crystal & symmetry & method & remark & formation energy [eV atom⁻¹] \\
\hline
Zr6CoIn2 & P-62m & r²SCAN+rVV10 & - & -0.3 \\
AgCrSnSe4 & Imma & LDA & doubtful: it includes the strain energy of another functional's geometry & -0.3 \\